First-principles data

AuAgHg2 (Fm-3m, cubic) by PBE -> V/N 20.4 A^3/atom